Relaxed structures from a DFT study of a Ge dangling bond (backed by three Ge) near the interface of Al2O3 on Ge(001)

They can include metastable forms and reference structures, such as a clean host or a free molecule. Learned potentials proposed many of the starting structures, and made any amorphous part.

A reaction's end (Al52FGe96H4O90, net moment 1 μB), relaxed in r2SCAN:
243
Lattice="11.3521 0 0 0 11.3521 0 0.9681 0.4424 29.8057" pbc="T T T"
O 8.43 8.753 0.055
Ge 4.421 4.264 0.443
Ge 5.051 10.554 0.429
Ge 2.091 1.935 0.501
Ge 7.501 1.429 0.686
Ge 10.631 4.995 0.844
Ge 1.137 6.626 0.843
Ge 9.771 9.647 0.778
Ge 7.111 7.028 0.869
H 6.066 5.846 1.134
Ge 3.374 0.308 1.892
Ge 0.299 3.005 1.859
Ge 6.013 2.982 1.921
Ge 3.125 5.776 1.965
Ge 5.921 8.805 1.96
Ge 0.21 8.538 2.064
Ge 8.803 0.047 2.181
Ge 8.849 5.92 2.176
Ge 1.752 10.149 3.213
Ge 4.493 7.317 3.325
Ge 10.285 1.565 3.372
Ge 1.746 4.336 3.417
Ge 7.382 4.416 3.403
Ge 4.649 1.628 3.472
Ge 7.347 10.031 3.536
Ge 10.211 7.287 3.647
Ge 0.371 0.16 4.783
Ge 8.818 2.977 4.81
Ge 5.939 5.879 4.779
Ge 3.078 8.703 4.769
Ge 5.985 0.16 4.907
Ge 3.155 2.976 4.883
Ge 0.328 5.771 4.876
Ge 8.776 8.685 4.999
Ge 4.561 4.451 6.241
Ge 1.709 7.261 6.244
Ge 4.52 10.078 6.235
Ge 1.743 1.551 6.28
Ge 7.425 1.572 6.283
Ge 10.233 4.38 6.258
Ge 7.349 7.217 6.305
Ge 10.261 10.137 6.263
Ge 3.147 0.128 7.697
Ge 8.845 0.173 7.715
Ge 0.295 2.976 7.684
Ge 5.977 3.012 7.668
Ge 8.814 5.801 7.682
Ge 3.14 5.85 7.675
Ge 0.281 8.664 7.679
Ge 5.938 8.676 7.683
Ge 4.569 1.567 9.098
Ge 10.246 1.586 9.13
Ge 1.716 4.415 9.093
Ge 7.411 4.393 9.097
Ge 10.212 7.237 9.111
Ge 4.54 7.261 9.098
Ge 1.709 10.073 9.081
Ge 7.388 10.086 9.095
Ge 6.01 0.177 10.544
Ge 3.103 2.953 10.517
Ge 8.807 2.982 10.543
Ge 5.993 5.841 10.468
Ge 11.654 5.829 10.543
Ge 3.102 8.659 10.504
Ge 8.786 8.66 10.537
Ge 11.678 11.506 10.505
Ge 4.57 4.409 11.822
Ge 4.514 10.093 11.873
Ge 10.234 10.126 11.884
Ge 1.697 1.533 12.001
Ge 7.439 1.574 12.015
Ge 10.257 4.362 11.95
Ge 7.352 7.226 11.957
Ge 1.703 7.283 11.971
Ge 5.94 3.053 13.316
Ge 3.179 5.789 13.259
Ge 8.833 5.795 13.329
Ge 5.869 8.681 13.31
Ge 11.625 8.777 13.355
Ge 3.144 11.443 13.4
Ge 8.953 11.525 13.421
Ge 11.561 2.877 13.457
Ge 1.808 4.322 14.64
Ge 7.358 10.1 14.605
Ge 4.655 1.5 14.73
Ge 10.198 7.318 14.689
Ge 7.459 4.337 14.773
Ge 4.473 7.22 14.757
Ge 1.64 10.163 14.917
Ge 10.13 1.643 15.142
Ge 11.765 5.885 15.835
Ge 6.447 0.491 15.991
Ge 6.266 6.07 15.993
Ge 8.559 8.585 16.033
Ge 3.112 2.8 16.107
Ge 2.766 8.362 16.164
Ge 7.907 2.487 16.392
Ge 0.57 0.453 16.576
O 7.476 7.242 16.666
O 1.492 7.06 16.831
H 11.036 5.189 16.997
O 1.768 1.919 17.088
O 6.376 3.144 17.371
O 9.097 9.516 17.38
H 5.941 11.545 17.393
O 3.575 9.134 17.468
O 3.588 3.555 17.645
O 5.778 5.856 17.719
O 8.7 2.323 18.058
O 11.71 11.001 18.084
O 6.465 9.147 18.186
Al 5.244 4.232 18.402
Al 1.833 3.154 18.579
Al 0.992 6.754 18.602
Al 6.589 7.351 18.563
Al 4.775 9.175 18.693
O 1.692 5.087 18.807
Al 7.047 2.41 18.989
O 11.401 3.059 18.982
Al 8.352 9.368 18.992
O 5.779 1.264 19.197
O 1.27 8.329 19.186
O 10.749 6.202 19.332
O 8.138 7.574 19.385
Al 11.695 9.781 19.391
Al 9.861 2.21 19.548
O 5.05 7.678 19.583
O 6.595 3.951 19.724
O 4.36 4.778 19.829
O 10.061 9.158 19.832
O 4.448 10.399 19.921
Al 11.187 4.573 20.046
O 7.699 10.648 20.043
O 2.488 3.006 20.223
Al 6.016 11.29 20.217
Al 2.706 4.922 20.343
Al 9.785 7.43 20.336
O 8.1 1.884 20.352
O 10.251 0.683 20.554
O 9.76 3.729 20.692
O 1.348 10.697 20.694
Al 5.62 4.42 21.144
O 2.952 6.57 21.094
Al 3.087 10.477 21.085
O 1.055 4.962 21.283
Al 4.525 7.496 21.283
Al 8.524 11.648 21.364
Al 8.404 3.105 21.625
Al 11.603 0.432 21.662
O 5.656 6.119 21.695
O 11.162 7.373 21.724
O 8.773 6.961 21.81
Al 2.712 2.382 21.874
Al 1.392 6.608 21.94
O 3.446 0.651 22.008
O 3.499 8.99 21.992
O 6.269 11.533 21.983
O 4.557 3.293 22.059
O 6.24 8.505 22.107
O 0.956 1.887 22.321
O 7.251 4.197 22.342
Al 7.072 6.971 22.289
O 8.805 1.651 22.579
O 8.49 10.321 22.687
Al 4.907 0.599 23.054
Al 10.028 7.087 23.063
Al 6.754 9.85 23.132
O 11.255 10.874 23.158
O 2.566 3.241 23.495
O 1.708 6.694 23.601
Al 3.834 9.067 23.749
Al 4.287 3.45 23.813
O 5.097 10.371 23.847
O 7.407 6.432 23.952
Al 9.749 10.228 23.996
Al 0.888 2.686 24.06
Al 7.107 4.576 24.108
O 10.379 5.761 24.225
O 9.975 8.43 24.191
O 4.826 1.82 24.307
Al 8.858 1.816 24.292
O 4.423 7.585 24.335
O 10.287 2.881 24.407
O 5.298 4.767 24.51
O 7.372 2.747 24.584
O 2.57 10.004 24.634
Al 1.028 10.899 24.566
Al 12.123 5.907 24.738
O 7.126 9.113 24.848
O 9.012 11.556 25.008
O 1.301 1.221 25.058
O 0.878 4.223 25.195
Al 9.924 4.379 25.385
Al 4.876 6.338 25.407
Al 7.656 7.462 25.382
O 11.193 10.049 25.582
O 8.145 4.701 25.68
Al 10.691 8.23 25.979
Al 5.164 1.451 26.05
O 12.003 6.953 26.158
O 6.565 11.711 26.188
Al 7.291 3.228 26.345
Al 6.427 9.954 26.306
O 3.713 0.555 26.443
O 6.311 6.882 26.426
O 9.03 7.642 26.448
Al 3.23 10.126 26.36
O 2.778 3.076 26.653
O 3.743 5.865 26.684
Al 2.123 1.428 26.761
O 5.632 2.968 26.809
Al 8.384 11.661 26.754
O 8.477 2.128 26.962
Al 0.907 3.828 26.985
O 10.441 3.983 27.013
O 2.75 8.482 26.959
O 4.868 9.586 26.965
O 1.689 10.949 27.223
Al 2.128 6.804 27.283
O 7.913 9.95 27.356
Al 11.258 10.556 27.436
O 11.957 2.151 27.525
Al 3.501 4.325 27.599
O 9.989 11.74 27.57
O 10.723 8.895 27.675
Al 10.145 2.263 27.764
O 1.802 5.053 27.903
Al 8.991 8.662 28.064
Al 6.359 6.795 28.219
Al 3.884 8.607 28.418
O 6.093 5.135 28.717
O 7.956 7.388 28.855
H 5.547 10.536 28.882
O 2.637 1.325 28.985
O 2.543 7.324 28.982
Al 2.124 11.014 28.995
F 10.779 5.553 29.118
O 5.24 7.766 29.054
O 11.761 10.791 29.305
O 3.96 3.743 29.384
O 9.648 2.584 29.451
O 3.293 9.899 29.461
O 7.308 0.781 29.685

A reaction's end (Al52FGe96H3O90), relaxed in r2SCAN:
242
Lattice="11.3521 0 0 0 11.3521 0 0.9681 0.4424 29.8057" pbc="T T T"
O 8.536 8.744 0.085
Ge 5.023 10.571 0.422
Ge 2.086 1.943 0.503
Ge 4.411 4.228 0.475
Ge 7.489 1.425 0.681
Ge 10.628 5.006 0.821
Ge 1.149 6.616 0.85
Ge 7.468 7.449 0.826
Ge 9.883 9.717 0.871
Ge 0.283 3.006 1.842
Ge 3.368 0.324 1.899
Ge 5.989 2.942 1.915
Ge 3.117 5.747 1.964
Ge 5.84 8.803 1.975
Ge 0.251 8.516 2.095
Ge 8.773 0.068 2.19
Ge 8.828 5.895 2.169
Ge 1.764 10.153 3.236
Ge 4.483 7.269 3.345
Ge 10.281 1.568 3.377
Ge 1.732 4.316 3.424
Ge 7.331 4.415 3.392
Ge 4.641 1.615 3.501
Ge 7.332 10.014 3.544
Ge 10.2 7.275 3.653
Ge 0.365 0.163 4.783
Ge 8.805 2.986 4.787
Ge 5.935 5.868 4.799
Ge 3.089 8.699 4.767
Ge 5.982 0.147 4.912
Ge 3.144 2.965 4.887
Ge 0.319 5.76 4.87
Ge 8.768 8.678 4.995
Ge 1.703 7.257 6.24
Ge 4.522 10.067 6.248
Ge 1.735 1.541 6.291
Ge 7.419 1.576 6.278
Ge 4.545 4.441 6.253
Ge 10.22 4.374 6.257
Ge 7.349 7.213 6.316
Ge 10.255 10.134 6.263
Ge 3.142 0.117 7.695
Ge 8.841 0.175 7.703
Ge 0.282 2.969 7.678
Ge 5.97 3.004 7.664
Ge 3.129 5.848 7.671
Ge 8.81 5.794 7.682
Ge 0.276 8.66 7.668
Ge 5.937 8.668 7.687
Ge 4.563 1.559 9.1
Ge 10.241 1.579 9.131
Ge 1.704 4.409 9.09
Ge 7.405 4.385 9.097
Ge 10.209 7.232 9.111
Ge 4.535 7.253 9.1
Ge 1.702 10.065 9.082
Ge 7.387 10.086 9.094
Ge 6.007 0.172 10.54
Ge 3.092 2.946 10.507
Ge 8.801 2.974 10.537
Ge 5.987 5.833 10.461
Ge 11.648 5.823 10.538
Ge 3.097 8.651 10.497
Ge 8.783 8.655 10.528
Ge 11.673 11.498 10.497
Ge 4.561 4.4 11.815
Ge 10.249 4.356 11.948
Ge 4.509 10.087 11.868
Ge 10.227 10.12 11.882
Ge 1.687 1.527 12
Ge 7.435 1.569 12.015
Ge 7.348 7.22 11.951
Ge 1.698 7.278 11.97
Ge 3.173 5.782 13.249
Ge 5.931 3.047 13.304
Ge 8.824 5.786 13.321
Ge 5.866 8.674 13.298
Ge 11.621 8.771 13.348
Ge 3.139 11.437 13.389
Ge 8.949 11.518 13.414
Ge 11.551 2.868 13.452
Ge 1.802 4.315 14.632
Ge 7.353 10.092 14.599
Ge 4.651 1.495 14.72
Ge 4.47 7.212 14.75
Ge 10.191 7.31 14.68
Ge 7.449 4.327 14.771
Ge 1.639 10.158 14.914
Ge 10.123 1.631 15.148
Ge 11.761 5.879 15.824
Ge 6.448 0.493 15.977
Ge 6.257 6.06 15.981
Ge 8.555 8.577 16.023
Ge 3.107 2.792 16.096
Ge 2.769 8.359 16.15
Ge 7.925 2.477 16.37
Ge 0.564 0.439 16.563
O 7.467 7.235 16.666
O 1.489 7.055 16.821
H 11.033 5.187 16.99
O 1.766 1.909 17.08
O 6.373 3.133 17.37
O 9.098 9.501 17.375
H 5.941 11.529 17.373
O 3.576 9.124 17.462
O 3.583 3.546 17.638
O 5.774 5.844 17.711
O 8.7 2.319 18.051
O 11.71 10.992 18.078
O 6.471 9.145 18.186
Al 5.245 4.22 18.39
Al 6.595 7.341 18.541
Al 1.836 3.139 18.566
Al 0.99 6.747 18.586
Al 4.778 9.168 18.682
O 1.687 5.078 18.802
Al 7.044 2.401 18.974
O 11.405 3.049 18.976
Al 8.347 9.361 18.983
O 5.772 1.263 19.211
O 1.269 8.316 19.186
O 10.747 6.195 19.326
O 8.136 7.565 19.383
Al 11.696 9.77 19.378
Al 9.861 2.206 19.531
O 5.054 7.668 19.569
O 6.603 3.942 19.725
O 4.361 4.765 19.822
O 10.06 9.152 19.828
O 4.45 10.384 19.921
Al 11.19 4.566 20.032
O 7.699 10.64 20.042
O 2.489 2.996 20.217
Al 6.016 11.281 20.216
O 8.102 1.872 20.339
Al 2.705 4.912 20.329
Al 9.782 7.423 20.324
O 10.257 0.68 20.547
O 9.759 3.724 20.679
O 1.353 10.685 20.69
Al 5.617 4.411 21.133
O 2.952 6.56 21.081
Al 3.091 10.463 21.084
O 1.055 4.952 21.278
Al 4.523 7.483 21.261
Al 8.538 11.645 21.346
Al 11.612 0.427 21.648
Al 8.397 3.102 21.602
O 5.65 6.111 21.693
O 11.164 7.367 21.715
O 8.772 6.957 21.811
Al 2.718 2.376 21.867
Al 1.393 6.6 21.925
O 3.444 0.639 22.014
O 3.507 8.976 21.997
O 6.26 11.511 21.989
O 4.559 3.285 22.058
O 6.24 8.497 22.108
O 0.961 1.88 22.316
O 7.251 4.191 22.34
Al 7.069 6.962 22.28
O 8.802 1.65 22.566
O 8.496 10.319 22.676
Al 4.903 0.587 23.061
Al 10.034 7.084 23.052
Al 6.756 9.851 23.113
O 11.262 10.873 23.15
O 2.568 3.236 23.492
O 1.715 6.688 23.588
Al 4.288 3.446 23.81
Al 3.847 9.049 23.754
O 7.391 6.421 23.95
O 5.104 10.361 23.864
Al 0.89 2.678 24.047
Al 9.753 10.229 23.976
Al 7.105 4.564 24.101
O 10.383 5.763 24.222
O 9.997 8.434 24.178
O 4.826 1.816 24.311
Al 8.861 1.812 24.277
O 10.291 2.875 24.402
O 4.435 7.583 24.384
O 5.298 4.757 24.524
O 7.373 2.738 24.582
O 2.578 9.995 24.633
Al 1.04 10.895 24.552
Al 12.13 5.901 24.725
O 7.134 9.1 24.839
O 9.019 11.551 24.999
O 1.308 1.216 25.051
O 0.875 4.219 25.188
Al 9.93 4.374 25.376
Al 4.894 6.325 25.438
Al 7.643 7.446 25.372
O 11.212 10.048 25.578
O 8.152 4.695 25.669
Al 10.72 8.232 25.943
Al 5.168 1.455 26.055
O 12.016 6.953 26.145
O 6.569 11.71 26.185
Al 7.301 3.224 26.34
Al 6.418 9.953 26.278
O 3.718 0.552 26.446
O 9.044 7.618 26.411
Al 3.236 10.119 26.357
O 6.337 6.867 26.47
O 2.772 3.072 26.646
O 3.761 5.86 26.719
Al 8.386 11.66 26.741
Al 2.123 1.421 26.752
O 5.647 2.968 26.821
O 8.485 2.122 26.955
Al 0.897 3.82 26.974
O 10.437 3.981 27.011
O 2.75 8.48 26.965
O 4.873 9.576 26.962
O 1.694 10.947 27.224
Al 2.127 6.805 27.288
O 7.913 9.94 27.332
Al 11.264 10.557 27.43
O 11.953 2.141 27.516
Al 3.47 4.321 27.603
O 9.985 11.726 27.574
O 10.714 8.893 27.655
Al 10.141 2.257 27.767
O 1.785 5.049 27.894
Al 8.988 8.641 27.944
Al 6.401 6.81 28.277
Al 3.889 8.597 28.422
O 6.255 5.172 28.87
O 7.997 7.456 28.909
H 5.54 10.535 28.875
O 2.648 1.331 28.981
O 2.55 7.316 28.984
Al 2.143 11.018 28.989
F 10.783 5.648 29.093
O 5.248 7.768 29.072
O 11.777 10.788 29.305
O 9.643 2.58 29.448
O 3.973 3.757 29.365
O 3.301 9.896 29.458
O 7.321 0.749 29.671

A reaction's end (Al52FGe96H4O90, net moment 1 μB), relaxed in HSE06:
243
Lattice="11.3521 0 0 0 11.3521 0 0.9681 0.4424 29.8057" pbc="T T T"
O 8.547 8.745 0.069
Ge 2.112 2.006 0.483
Ge 4.406 4.261 0.46
Ge 5.029 10.561 0.455
Ge 7.447 1.425 0.745
Ge 1.134 6.639 0.849
Ge 7.474 7.468 0.829
Ge 10.62 5.004 0.912
Ge 9.878 9.717 0.883
Ge 3.304 0.29 1.854
Ge 0.28 2.978 1.853
Ge 5.942 2.96 1.932
Ge 3.099 5.748 1.968
Ge 5.839 8.797 2.004
Ge 0.23 8.518 2.129
Ge 8.773 0.069 2.217
Ge 8.796 5.905 2.207
Ge 1.758 10.139 3.269
Ge 10.272 1.575 3.411
Ge 1.707 4.316 3.427
Ge 7.302 4.407 3.416
Ge 4.467 7.262 3.363
Ge 4.581 1.591 3.475
Ge 7.322 10.013 3.567
Ge 10.178 7.279 3.685
Ge 0.345 0.146 4.8
Ge 8.765 2.968 4.806
Ge 5.906 5.856 4.817
Ge 3.055 8.664 4.791
Ge 5.939 0.145 4.907
Ge 3.114 2.955 4.884
Ge 0.295 5.753 4.886
Ge 8.747 8.682 5.024
Ge 1.71 1.535 6.303
Ge 7.377 1.566 6.293
Ge 4.516 4.422 6.264
Ge 10.188 4.363 6.265
Ge 1.684 7.234 6.272
Ge 7.322 7.206 6.33
Ge 4.494 10.052 6.252
Ge 10.238 10.132 6.291
Ge 8.802 0.162 7.713
Ge 0.253 2.96 7.689
Ge 5.929 2.988 7.679
Ge 3.099 5.814 7.691
Ge 8.784 5.784 7.694
Ge 0.249 8.641 7.683
Ge 5.909 8.661 7.699
Ge 3.119 11.459 7.705
Ge 4.532 1.548 9.121
Ge 10.208 1.568 9.138
Ge 1.676 4.391 9.113
Ge 7.371 4.374 9.104
Ge 4.504 7.238 9.105
Ge 10.183 7.221 9.128
Ge 1.674 10.055 9.09
Ge 7.36 10.073 9.112
Ge 3.054 2.922 10.524
Ge 8.771 2.966 10.543
Ge 5.958 5.825 10.468
Ge 3.068 8.639 10.503
Ge 8.753 8.638 10.542
Ge 11.645 11.491 10.505
Ge 5.979 0.16 10.553
Ge 11.62 5.809 10.552
Ge 4.531 4.388 11.817
Ge 4.481 10.074 11.876
Ge 10.202 10.109 11.888
Ge 1.654 1.515 12.021
Ge 7.409 1.56 12.024
Ge 10.221 4.343 11.957
Ge 7.319 7.207 11.965
Ge 1.669 7.27 11.981
Ge 5.907 3.045 13.308
Ge 3.145 5.769 13.253
Ge 8.796 5.77 13.328
Ge 5.835 8.66 13.303
Ge 11.599 8.768 13.36
Ge 3.113 11.426 13.394
Ge 8.923 11.507 13.419
Ge 11.514 2.857 13.465
Ge 1.769 4.307 14.638
Ge 7.32 10.088 14.598
Ge 4.624 1.495 14.718
Ge 10.16 7.302 14.679
Ge 7.43 4.312 14.783
Ge 4.449 7.195 14.751
Ge 1.632 10.147 14.925
Ge 10.107 1.604 15.157
Ge 11.74 5.887 15.829
Ge 6.426 0.501 15.973
Ge 6.237 6.05 15.988
Ge 8.527 8.574 16.018
Ge 3.08 2.788 16.097
Ge 2.766 8.351 16.155
Ge 7.937 2.458 16.364
Ge 0.561 0.428 16.562
O 7.427 7.247 16.668
O 1.477 7.061 16.816
H 11.026 5.213 17.016
O 1.752 1.899 17.083
O 6.368 3.133 17.384
O 9.084 9.492 17.364
H 5.904 11.494 17.351
O 3.58 9.097 17.473
O 3.561 3.537 17.641
O 5.768 5.839 17.718
O 8.701 2.329 18.052
O 11.707 10.99 18.081
O 6.476 9.161 18.202
Al 5.246 4.211 18.387
Al 6.6 7.347 18.521
Al 1.84 3.139 18.563
Al 0.976 6.752 18.569
Al 4.782 9.17 18.683
O 1.675 5.085 18.801
Al 7.045 2.405 18.967
O 11.41 3.057 18.975
Al 8.338 9.368 18.967
O 5.779 1.273 19.233
O 1.25 8.311 19.192
O 10.738 6.199 19.314
O 8.137 7.572 19.369
Al 11.692 9.773 19.37
Al 9.866 2.223 19.521
O 5.071 7.674 19.569
O 6.612 3.942 19.739
O 4.362 4.756 19.821
O 10.053 9.165 19.815
O 4.456 10.386 19.922
Al 11.201 4.578 20.015
O 7.712 10.651 20.041
O 2.481 3.012 20.225
Al 6.028 11.279 20.208
O 8.114 1.876 20.334
Al 2.702 4.926 20.313
Al 9.776 7.437 20.289
O 10.277 0.701 20.551
O 9.765 3.738 20.667
O 1.361 10.688 20.695
Al 5.615 4.417 21.122
O 2.963 6.577 21.055
Al 3.1 10.469 21.082
O 1.056 4.981 21.267
Al 4.535 7.492 21.253
Al 8.564 11.665 21.322
Al 11.633 0.44 21.646
Al 8.397 3.118 21.579
O 5.651 6.112 21.695
O 11.17 7.406 21.677
O 8.773 6.987 21.797
Al 2.741 2.388 21.863
Al 1.398 6.638 21.877
O 3.453 0.647 22.011
O 3.518 8.989 22.005
O 6.258 11.493 21.988
O 4.572 3.284 22.055
O 6.242 8.494 22.104
O 0.984 1.888 22.332
O 7.261 4.198 22.343
Al 7.073 6.963 22.272
O 8.83 1.674 22.555
O 8.504 10.342 22.655
Al 10.05 7.141 23.002
Al 4.908 0.585 23.055
Al 6.758 9.865 23.078
O 11.284 10.898 23.163
O 2.597 3.237 23.5
O 1.726 6.735 23.538
Al 4.317 3.442 23.799
Al 3.853 9.065 23.761
O 7.394 6.418 23.943
Al 9.763 10.245 23.929
O 5.119 10.369 23.871
Al 0.928 2.683 24.042
Al 7.098 4.566 24.093
O 10.41 5.812 24.147
O 10.013 8.466 24.155
O 4.853 1.816 24.306
Al 8.896 1.823 24.262
O 10.306 2.903 24.433
O 4.433 7.596 24.387
O 5.302 4.757 24.533
O 7.407 2.733 24.567
O 2.601 10.047 24.638
Al 1.052 10.924 24.576
Al 0.805 5.944 24.673
O 7.147 9.104 24.804
O 9.072 11.556 24.977
O 1.316 1.247 25.079
O 0.866 4.252 25.14
Al 9.93 4.458 25.241
Al 4.897 6.341 25.435
Al 7.639 7.458 25.353
O 8.182 4.689 25.643
O 11.253 10.037 25.6
Al 10.72 8.242 25.908
Al 5.212 1.454 26.046
O 12.035 6.991 26.089
Al 6.417 9.948 26.234
O 6.613 11.706 26.153
Al 7.373 3.189 26.313
O 9.054 7.602 26.381
Al 3.249 10.188 26.361
O 3.725 0.625 26.47
O 6.343 6.879 26.457
O 2.703 3.149 26.704
O 3.738 5.912 26.704
Al 8.407 11.61 26.684
Al 2.114 1.471 26.8
O 5.745 2.929 26.813
O 8.62 2.11 26.891
Al 0.943 3.9 26.917
O 10.494 4.418 26.946
O 4.872 9.616 26.919
O 2.73 8.559 26.966
O 1.688 11.016 27.232
Al 2.115 6.892 27.273
O 7.92 9.913 27.277
O 11.802 2.268 27.414
Al 11.309 10.472 27.447
Al 3.408 4.428 27.638
O 10.725 8.829 27.643
O 9.973 11.591 27.608
H 10.234 5.012 27.665
Al 10.124 1.995 27.889
O 1.734 5.151 27.875
Al 8.991 8.632 27.931
Al 6.398 6.838 28.273
Al 3.874 8.649 28.417
O 2.521 1.439 28.937
O 6.3 5.216 28.89
O 7.997 7.474 28.901
H 5.617 10.477 28.903
O 2.518 7.385 28.979
O 5.224 7.79 29.025
Al 2.142 11.09 29.008
F 10.682 5.591 29.18
O 3.977 3.853 29.289
O 11.786 10.758 29.299
O 9.599 2.543 29.45
O 3.328 9.983 29.415
O 7.32 0.748 29.705
